Simulation summary

1. PbZrO3 (Pbam), Gd on Pb's site, on the 4h site with 8 O neighbours at a mean 2.73 Å: r2SCAN distance from the Gd atom to its nearest neighbour, O (charge +1) 2.38 Å, displacement of the Gd atom from the lattice site (charge +1) 0.09 Å, distance from the Gd atom to its nearest neighbour, O (charge -1) 2.27 Å, displacement of the Gd atom from the lattice site (charge -1) 0.09 Å